DFT results

(110) AuCu2 surface (I4/mmm), 8.6 Å film
functional: PBEsol
density of states within about 0.2 eV of the Fermi level: 0.314 states/eV per atom

(001) HfZr2 surface (Cmcm), 10.1 Å film
functional: r²SCAN
density of states within about 0.2 eV of the Fermi level: 1.349 states/eV per atom

(100) SrMgAg surface (Pnma), 7.7 Å film
functional: PBEsol
remark: doubtful
density of states within about 0.2 eV of the Fermi level: 0.614 states/eV per atom

LaPdSi (P63/mmc), (11-20) surface, 8.4 Å film
functional: r2SCAN+rVV10+SOC
density of states within about 0.2 eV of the Fermi level: 0.944 states/eV per atom

(10-10) Ca3PtAl3Sn2 surface (P-62m), 6.3 Å film
functional: LDA
remark: doubtful
density of states within about 0.2 eV of the Fermi level: 0.839 states/eV per atom

(110) Ba3LaS4 surface (P2/c), 11.1 Å film
functional: HISS
density of states within about 0.2 eV of the Fermi level: 0.290 states/eV per atom

(11-20) Ru4Rh3Ni surface (P-6m2), 5.4 Å film
functional: r²SCAN
density of states within about 0.2 eV of the Fermi level: 1.264 states/eV per atom
spin polarisation near the Fermi level: -12.99 %
largest spin moment on one atom: 1.004 μB

(010) Ba3Pd2Ga2 surface (Immm), 9.8 Å film
functional: vdW-DF-cx
density of states within about 0.2 eV of the Fermi level: 0.658 states/eV per atom